| crystal | space group | method | remark | bulk modulus [GPa] |
|---|---|---|---|---|
| LiVPtZn | F-43m | PET-OMat-S (machine-learned potential) | - | 155 |
| AsBaClMg | P4/nmm | DFT-HSE06 | - | 36 |
| AsCdSeTl | R3m | DFT (LDA) | - | 54 |
| Ge5Pb3 | Pmm2 | SevenNet-l3i5 (machine-learned potential) | - | 49 |
| AgCaO2 | C2/m | MACE-MPA-0 (machine-learned potential) | doubtful | 87 |
| C2NVZr2 | I4/mmm | DFT-PBEsol | - | 247 |
| CuInMgS4Zn | I-4 | PET-OMat-S (machine-learned potential) | - | 64 |
| Al2Hf3W | P-3m1 | MACE-MPA-0 (machine-learned potential) | - | 160 |
| Nb4Si4TaTi | P4/m | PET-OMat-S (machine-learned potential) | - | 185 |
| PtCu2Al3 | Cmmm | MACE-MPA-0 (machine-learned potential) | - | 145 |
| Cs5AuO2Se | P4/mmm | SevenNet-l3i5 (machine-learned potential) | - | 20 |
| Al2NiRh | Cmmm | DFT-HSE06 | doubtful: it relaxed to a cell whose proportions differ from the given one's by over 8% | 192 |
| Cl4CuNa3 | I-42m | DFT-PBEsol | - | 23 |
| TiSiC2 | P3m1 | DFT-PBEsol | - | 180 |
| Al4AsIn2P3Sb2 | C2 | DFT-PBEsol | - | 66 |
| Ba2AuAs | Fm-3m | DFT-r2SCAN | - | 39 |
| Hf2Rh9Ti | P-3m1 | PET-OMAD-S (machine-learned potential) | - | 221 |
| Cu2Si | Immm | DFT-PBEsol | - | 154 |
| P2Se3 | P-3m1 | DFT (LDA) | - | 49 |
| AgInSiSe4 | I-4 | PET-MAD-S 1.6 (machine-learned potential) | - | 33 |
| AlCuHfRh | F-43m | DFT-HSE06 | - | 167 |
| Na2AcScSe4 | P2/m | DFT-PBEsol | - | 39 |
| BrI2PZn3 | Pm | DFT-PBEsol | - | 28 |
| CaAgCu | P4/nmm | DFT-PBEsol | - | 54 |